triclinic Na₂La₄Ta₂S₁₁O [P1], 6 GPa; r²SCAN; longest La–neighbour distance in the first coordination sphere 3.172 Å; relative volume change -8.756 %
orthorhombic CaLaPdZn₂ [Imm2], (100) biaxial strain, ε = +2.4%; r²SCAN; longest La–neighbour distance in the first coordination sphere 3.887 Å; strain along the (100) plane normal -1.740 %